First-principles data

According to r2SCAN+rVV10 shifted to the HSE06 gap, Rb2LiAsS4 (Fddd) has an onset of direct absorption at 1 per μm of 3.48 eV, a computed onset above band gap of 0.24 eV, an onset of direct absorption at 10 per μm of 3.95 eV, a direct absorption at 589 nm of 0.00 per μm and an efficiency of an ideal solar cell 0.5 μm thick by direct absorption of 1.5 %.
At the r2SCAN+U+rVV10 shifted to the HSE06 gap level, BaCoBr4 (I41/amd) shows an onset of direct absorption at 1 per μm of 4.36 eV, a computed onset above band gap of 0.04 eV, an onset of direct absorption at 10 per μm of 4.44 eV, a direct absorption at 589 nm of 0.00 per μm and an efficiency of an ideal solar cell 0.5 μm thick by direct absorption of 0.0 %.
At the r2SCAN+rVV10 shifted to the HSE06 gap level, KCrP2SeS6 (C2) shows an onset of direct absorption at 1 per μm of 3.04 eV, a computed onset above band gap of 0.00 eV, an onset of direct absorption at 10 per μm of 3.42 eV, a direct absorption at 589 nm of 0.00 per μm and an efficiency of an ideal solar cell 0.5 μm thick by direct absorption of 3.9 %.
According to r2SCAN+U shifted to the HSE06 gap, orthorhombic LuFeO3 has an onset of direct absorption at 1 per μm of 3.72 eV, a computed onset above band gap of 0.02 eV, an onset of direct absorption at 10 per μm of 3.91 eV, a direct absorption at 589 nm of 0.00 per μm and an efficiency of an ideal solar cell 0.5 μm thick by direct absorption of 0.5 %.
According to r2SCAN+U shifted to the HSE06 gap, MnTaNbO6 (P2_12_12) has an onset of direct absorption at 1 per μm of 3.72 eV, a computed onset above band gap of 0.06 eV, an onset of direct absorption at 10 per μm of 3.81 eV, a direct absorption at 589 nm of 0.00 per μm and an efficiency of an ideal solar cell 0.5 μm thick by direct absorption of 0.5 %.
According to r2SCAN shifted to the HSE06 gap, Cs3KAs2O5 (Cm) has an onset of direct absorption at 1 per μm of 3.82 eV, a computed onset above band gap of 0.05 eV, an onset of direct absorption at 10 per μm of 4.10 eV, a direct absorption at 589 nm of 0.00 per μm and an efficiency of an ideal solar cell 0.5 μm thick by direct absorption of 0.2 %.
According to r2SCAN+rVV10 shifted to the HSE06 gap, C6H12O2 (P-1) has an onset of direct absorption at 1 per μm of 7.19 eV, a computed onset above band gap of 0.06 eV, an onset of direct absorption at 10 per μm of 7.85 eV, a direct absorption at 589 nm of 0.00 per μm and an efficiency of an ideal solar cell 0.5 μm thick by direct absorption of 0.0 %.
At the r2SCAN shifted to the HSE06 gap level, CaGa4S7 (Pmn2_1) shows an onset of direct absorption at 1 per μm of 4.03 eV, a computed onset above band gap of 0.24 eV, an onset of direct absorption at 10 per μm of 4.46 eV, a direct absorption at 589 nm of 0.00 per μm and an efficiency of an ideal solar cell 0.5 μm thick by direct absorption of 0.1 %.
At the r2SCAN shifted to the HSE06 gap level, LuBiO3 (R-3) shows an onset of direct absorption at 1 per μm of 3.72 eV, a computed onset above band gap of 0.03 eV, an onset of direct absorption at 10 per μm of 4.56 eV, a direct absorption at 589 nm of 0.00 per μm and an efficiency of an ideal solar cell 0.5 μm thick by direct absorption of 0.4 %.
At the r2SCAN+rVV10 shifted to the HSE06 gap level, C10H20Cl2CuN4O10 (P-1) shows an onset of direct absorption at 1 per μm of 3.95 eV, a computed onset above band gap of 0.26 eV, an onset of direct absorption at 10 per μm of 5.51 eV, a direct absorption at 589 nm of 0.00 per μm and an efficiency of an ideal solar cell 0.5 μm thick by direct absorption of 0.2 %.
According to r2SCAN shifted to the HSE06 gap, Na3Li2AlSi2O8 (Cmce) has an onset of direct absorption at 1 per μm of 6.57 eV, a computed onset above band gap of 0.60 eV, an onset of direct absorption at 10 per μm of 7.59 eV, a direct absorption at 589 nm of 0.00 per μm and an efficiency of an ideal solar cell 0.5 μm thick by direct absorption of 0.0 %.
According to r2SCAN+U shifted to the HSE06 gap, CaVSi4O10 (P4/ncc) has an onset of direct absorption at 1 per μm of 4.54 eV, a computed onset above band gap of 1.26 eV, an onset of direct absorption at 10 per μm of 5.55 eV, a direct absorption at 589 nm of 0.00 per μm and an efficiency of an ideal solar cell 0.5 μm thick by direct absorption of 0.1 %.
According to r2SCAN shifted to the HSE06 gap, LiBi(BO3)2 (R-3) has an onset of direct absorption at 1 per μm of 3.52 eV, a computed onset above band gap of 0.34 eV, an onset of direct absorption at 10 per μm of 3.77 eV, a direct absorption at 589 nm of 0.00 per μm and an efficiency of an ideal solar cell 0.5 μm thick by direct absorption of 1.0 %.
At the r2SCAN shifted to the HSE06 gap level, wurtz-stannite Cu2MnSiS4 shows an onset of direct absorption at 1 per μm of 3.18 eV, a computed onset above band gap of 0.30 eV, an onset of direct absorption at 10 per μm of 3.57 eV, a direct absorption at 589 nm of 0.00 per μm and an efficiency of an ideal solar cell 0.5 μm thick by direct absorption of 3.4 %.
At the r2SCAN shifted to the HSE06 gap level, CaAg2TiF8 (P2/m) shows an onset of direct absorption at 1 per μm of 3.52 eV, a computed onset above band gap of 0.10 eV, an onset of direct absorption at 10 per μm of 3.69 eV, a direct absorption at 589 nm of 0.00 per μm and an efficiency of an ideal solar cell 0.5 μm thick by direct absorption of 1.1 %.
According to r2SCAN shifted to the HSE06 gap, RbNaTeO4 (P6_3) has an onset of direct absorption at 1 per μm of 5.15 eV, a computed onset above band gap of 0.50 eV, an onset of direct absorption at 10 per μm of 5.39 eV, a direct absorption at 589 nm of 0.00 per μm and an efficiency of an ideal solar cell 0.5 μm thick by direct absorption of 0.0 %.
At the r2SCAN+U+rVV10 shifted to the HSE06 gap level, NiCl2F2 (P4/mbm) shows an onset of direct absorption at 1 per μm of 3.84 eV, a computed onset above band gap of 0.86 eV, an onset of direct absorption at 10 per μm of 4.96 eV, a direct absorption at 589 nm of 0.00 per μm and an efficiency of an ideal solar cell 0.5 μm thick by direct absorption of 0.3 %.
At the r2SCAN shifted to the HSE06 gap level, AgTi2(AsO4)3 (R-3c) shows an onset of direct absorption at 1 per μm of 3.62 eV, a computed onset above band gap of 0.06 eV, an onset of direct absorption at 10 per μm of 4.37 eV, a direct absorption at 589 nm of 0.00 per μm and an efficiency of an ideal solar cell 0.5 μm thick by direct absorption of 0.8 %.
At the r2SCAN+rVV10 shifted to the HSE06 gap level, PtSn(NH3)4Cl6 (Cmce) shows an onset of direct absorption at 1 per μm of 3.38 eV, a computed onset above band gap of 0.12 eV, an onset of direct absorption at 10 per μm of 5.03 eV, a direct absorption at 589 nm of 0.00 per μm and an efficiency of an ideal solar cell 0.5 μm thick by direct absorption of 1.5 %.
According to r2SCAN+U shifted to the HSE06 gap, Ba2FeScO5 (P21/m) has an onset of direct absorption at 1 per μm of 4.24 eV, a computed onset above band gap of 0.22 eV, an onset of direct absorption at 10 per μm of 4.72 eV, a direct absorption at 589 nm of 0.00 per μm and an efficiency of an ideal solar cell 0.5 μm thick by direct absorption of 0.0 %.
According to r2SCAN+rVV10 shifted to the HSE06 gap, Cs3Mg2Cl7 (I4/mmm) has an onset of direct absorption at 1 per μm of 6.26 eV, a computed onset above band gap of 0.20 eV, an onset of direct absorption at 10 per μm of 7.19 eV, a direct absorption at 589 nm of 0.00 per μm and an efficiency of an ideal solar cell 0.5 μm thick by direct absorption of 0.0 %.
At the r2SCAN+U+rVV10 shifted to the HSE06 gap level, KCoScBr6 (C2) shows an onset of direct absorption at 1 per μm of 3.96 eV, a computed onset above band gap of 0.07 eV, an onset of direct absorption at 10 per μm of 4.63 eV, a direct absorption at 589 nm of 0.00 per μm and an efficiency of an ideal solar cell 0.5 μm thick by direct absorption of 0.0 %.
At the r2SCAN shifted to the HSE06 gap level, MgSn2O2(PO4)2 (Fdd2) shows an onset of direct absorption at 1 per μm of 5.05 eV, a computed onset above band gap of 0.27 eV, an onset of direct absorption at 10 per μm of 6.37 eV, a direct absorption at 589 nm of 0.00 per μm and an efficiency of an ideal solar cell 0.5 μm thick by direct absorption of 0.0 %.
At the r2SCAN shifted to the HSE06 gap level, GdPdSbO6 (P312) shows an onset of direct absorption at 1 per μm of 3.67 eV, a computed onset above band gap of 0.20 eV, an onset of direct absorption at 10 per μm of 3.96 eV, a direct absorption at 589 nm of 0.00 per μm and an efficiency of an ideal solar cell 0.5 μm thick by direct absorption of 0.6 %.